Computed values

When CdRuP2 [R3m] is calculated with DFT (PBEsol), the Fermi-surface average of v_F is 3.686 10⁵ m/s.
In experiments on ReO3 (Pm-3m), the shear modulus is 110.4 GPa (cubic, 300 K, Hill average from single-crystal elastic constants, ultrasonic pulse), the C11 is 570 GPa (ReO3 type, single crystal, 303 K, free vibration resonance), the C12 is 7 GPa (ReO3 type, single crystal, 303 K, free vibration resonance) and the C44 is 68 GPa (ReO3 type, single crystal, 303 K, free vibration resonance). We ran DFT (PBE) on cubic rhenium trioxide [Pm-3m] and found that its Fermi-surface average of v_F is 8.521 10⁵ m/s, its polycrystalline shear modulus in the Voigt-Reuss-Hill approximation is 127.8 GPa, its Young's modulus E in the Hill approximation is 326.1 GPa, its stiffness matrix element C11 is 621.6 GPa, its stiffness matrix element C12 is 53.55 GPa and its stiffness matrix element C44 is 69.82 GPa.
When Mg [I4/mmm] is calculated with DFT-LDA (remark: doubtful), the Fermi-surface average of v_F is 10.51 10⁵ m/s.
We ran DFT (PBEsol) on Ni2AuAg [Pmm2] (-3% uniaxial strain along [100], other dimensions held) and found that its Fermi-surface average of v_F is 2.433 10⁵ m/s, its maximum site-projected spin moment is 0.297 μ_B, its strain energy is 10.94 meV atom⁻¹ and its σ (uniaxial, tension positive) is -8.976 GPa.
We ran DFT (PBE) on L12 ScIn3 (remark: doubtful) and found that its Fermi-surface average of v_F is 6.083 10⁵ m/s.
We ran revTPSS on Hf2NiCu [Amm2] (+1.6% equibiaxial strain in (010)) and found that its Fermi-surface average of v_F is 2.136 10⁵ m/s.
When BaHfZn2 [P4/mmm] (+2% uniaxial strain along [110]) is calculated with r2SCAN meta-GGA (remark: doubtful), the Fermi-surface average of v_F is 4.620 10⁵ m/s and the strain energy is 2.715 meV atom⁻¹.
When InSn3 [Fm-3m] (uniaxially strained by +1.6% along [111], zero transverse strain) is calculated with DFT-LDA (remark: doubtful), the Fermi-surface average of v_F is 10.64 10⁵ m/s.
When Ag2CuSn [P3m1] (at 5 GPa) is calculated with DFT (PBEsol) (remark: doubtful), the Fermi-surface average of v_F is 9.375 10⁵ m/s.
When NaCuF2 [P4/mmm] is calculated with DFT (PBE), the Fermi-surface average of v_F is 1.796 10⁵ m/s.
When MoZn3 [Pm-3m] is calculated with r2SCAN meta-GGA (remark: doubtful), the Fermi-surface average of v_F is 5.145 10⁵ m/s.
We ran DFT-LDA on TiCo2Hg [Fm-3m] (constrained to the TiCo2Sn lattice) and found that its Fermi-surface average of v_F is 3.053 10⁵ m/s and its maximum site-projected spin moment is 0.000 μ_B.
We ran revPBE+D3(BJ) on Ag2Pb [Fm-3m] and found that its Fermi-surface average of v_F is 10.89 10⁵ m/s.
We ran DFT (PBE) on TiTaAl2 [P4/mmm] (remark: doubtful) and found that its Fermi-surface average of v_F is 3.927 10⁵ m/s.
When TbCdAs [P-6m2] is calculated with DFT (PBEsol), the Fermi-surface average of v_F is 0.612 10⁵ m/s, the spin polarization ratio near the Fermi energy is -90.60 % and the maximum site-projected spin moment is 5.652 μ_B.
We ran DFT-LDA on D022 vanadium trialuminide [I4/mmm] and found that its Fermi-surface average of v_F is 2.111 10⁵ m/s.
When AlSn [P3m1] is calculated with DFT (PBE) (remark: doubtful), the Fermi-surface average of v_F is 9.649 10⁵ m/s.
When SmNd [P63/mmc] is calculated with DFT (PBEsol) (remark: doubtful), the Fermi-surface average of v_F is 0.582 10⁵ m/s.
We ran BLYP on ThPb [Pm-3m] (remark: doubtful) and found that its Fermi-surface average of v_F is 2.928 10⁵ m/s.
When PbNbCSn [P3m1] is calculated with DFT (PBEsol) (remark: doubtful), the Fermi-surface average of v_F is 3.795 10⁵ m/s.
When L12 Ni3Fe (+1.6% equibiaxial strain in (110)) is calculated with DFT (PBEsol) (remark: doubtful), the Fermi-surface average of v_F is 3.127 10⁵ m/s.
When NiAs-type chromium antimonide (NM calculation) is calculated with PW91 (remark: doubtful), the Fermi-surface average of v_F is 1.861 10⁵ m/s.
When MoCoAl2 [P4/mmm] is calculated with r2SCAN meta-GGA, the Fermi-surface average of v_F is 4.477 10⁵ m/s.
We ran DFT (PBE) on ZnSe [Fm-3m] and found that its Fermi-surface average of v_F is 4.838 10⁵ m/s.